| Crystal | System | Functional | Transition-state Bader charge of the reacting Si atom [e] | Transition-state Bader charge of the reacting O atom [e] | Transition-state Bader charge of the reacting S atom [e] | Transition-state Bader charge of the reacting H atom [e] |
|---|---|---|---|---|---|---|
| OCH3-functionalized α-cristobalite SiO2(101) (4.9 groups nm⁻²) | reaction BuSH → SBu* + H* (by S-H scission, opening one of the surface's Si-O bonds; BuSH = butanethiol), lateral cell area: 1.63 nm² | r²SCAN+rVV10 | 3.18 | -1.50 | -0.68 | 0.61 |